DFT results

crystal, space group, method, average electron effective mass [m₀]
Ba3Hf2S7, I4/mmm, r2SCAN, 0.28
ordered Hg0.6Zn0.4S, R3m, r2SCAN, 0.07